## m-Hf0.5Zr0.5O2 (P21/c), +2% biaxial strain relative to the polar phase's (101) plane, lowest-energy orientation for this phase, one Hf16Zr16O64 SQS cell
r2SCAN+rVV10 results
Born effective charge Z* of Hf (average): 5.21 e
Born effective charge Z* of Zr (average): 5.29 e
Born effective charge Z* of O (average): -2.62 e

## monoclinic (P21/c) HfO2, clamped to the polar phase's (111) plane at -3% biaxial strain, in its own lowest orientation
r2SCAN+rVV10 results
remark: the monoclinic phase is strongly distorted
Born effective charge Z* of Hf (average): 5.15 e
Born effective charge Z* of O (average): -2.57 e

## Hf0.5Zr0.5O2 in the monoclinic P21/c structure with 3.12% O-site vacancies, uncompensated, 0% biaxial strain relative to the polar phase's (111) plane, lowest-energy orientation for this phase, one Hf16Zr16O62 SQS cell
r2SCAN+rVV10 results
remark: the monoclinic phase is strongly distorted
Born effective charge Z* of Hf (average): 5.32 e
Born effective charge Z* of Zr (average): 5.05 e
Born effective charge Z* of O (average): -2.67 e